compound & space group & system & method & remark & maximum zone-center phonon frequency (no LO-TO splitting) [cm⁻¹] \\
\hline
rhombohedral WAl$_{5}$ & R32 & ε_[1-100] = +1.2%, uniaxial & PET-MAD-S 1.6 (machine-learned potential) & without LO-TO splitting & 393 \\
cubic Mg$_{4}$SSe$_{3}$ & Pm-3m & - & PBEsol & without LO-TO splitting & 243 \\
hexagonal Ti$_{6}$BSb$_{2}$ & P-62m & - & MACE-MPA-0 (machine-learned potential) & without LO-TO splitting & 396 \\
orthorhombic Na$_{2}$CuAs & Cmcm & ε_[001] = -2%, uniaxial & HSE06 & without LO-TO splitting & 291 \\
TaCo2Ni & P4/mmm & - & PET-OMat-S (machine-learned potential) & without LO-TO splitting & 249 \\
tetragonal LaCu$_{2}$BiO$_{2}$Se$_{2}$ & P4mm & (100) biaxial strain, ε$_{∥}$ = +1.5%, ε$_{⊥}$ = 0 & HSE06 & without LO-TO splitting & 433 \\
rhombohedral V$_{3}$Mo$_{3}$Au$_{2}$ & R32 & - & r2SCAN & without LO-TO splitting & 235 \\
monoclinic Lu$_{2}$Se$_{3}$ & C2/m & - & PBEsol & without LO-TO splitting & 199 \\
tetragonal Y$_{4}$MgZn & P4/mmm & - & PBEsol & without LO-TO splitting & 211 \\
tetragonal BaAu$_{2}$GaGe & I-4m2 & (110) biaxial strain, ε = -1.5% & SevenNet-0 (machine-learned potential) & without LO-TO splitting & 148 \\
HfZr4S3Se7 & P3m1 & - & SevenNet-l3i5+D3(BJ) (machine-learned potential) & without LO-TO splitting & 344 \\
cubic InZn$_{2}$Sn & Fm-3m & - & HSE06 & without LO-TO splitting & 95 \\